Computed values

| compound | symmetry | case | theory | remark | result |
|---|---|---|---|---|---|
| SiC: 4H-SiC with 3 Cl and 1 Si added, in charge state +2, structure 4fd6a9 | - | - | Our DFT code (PBEsol) | - | energy from the start -5.51 eV |
| GaP (0.95 µm, 1e15 cm⁻³ doping) | - | - | VASP (mBJ) | an upper limit | log10 of the tunnelling current at breakdown -20 A/cm² |
| Si: the Si(001) surface with 2 P, 1 Si and 1 H added, structure c38a3d | - | - | Our DFT code (PBEsol) | - | energy from the start 0.78 eV |
| HoNi4P2 (holmium nickel phosphide) | P42/mnm | (211)-oriented surface | r²SCAN | - | adsorption energy of H by r2SCAN -0.82 eV; adsorption energy of CH3 by r2SCAN 0.20 eV; adsorption energy of H less that of CH3 by r2SCAN -1.02 eV |
| tetragonal yttrium oxide chloride | - | - | r2SCAN+D4 | - | net magnetic moment 0.0 μB/atom |
| diamond (C), doped with 10^19.7 cm⁻³ B, grown at 1700 °C with 10^−1 bar of hydrogen, annealed at 700 °C | - | - | Our DFT code (r2SCAN) | hydrogen from H2 or its compound with the anion, whichever gives it the lower chemical potential | log10 of the holes per cm³ 18.85; supersaturation -0.534 eV |
| BiSbBr4Cl2 | C2 | (021)-oriented surface | optB86b-vdW | - | surface energy 0.2 J/m2 |
| CuZnBr3 | C222 | - | r2SCAN+rVV10 | - | net magnetic moment 0.0 μB/atom |